## pristine Ru(0001), surface Ru atom (bonded to H and 9 Ru; level with the adsorbate-free surface's top heavy atom) beside intact adsorbed NEt3, adsorption density 0.99 nm⁻²
PBEsol ΔSCF on r2SCAN+rVV10 geometries results
remark: its lab check passed, but had no case like this
core-level Ru 3d5/2 binding energy (from the Fermi level, calibrated to one measured line): 279.69 eV
core-level Ru 3d5/2 binding-energy shift (relative to the substrate's own line): -0.30 eV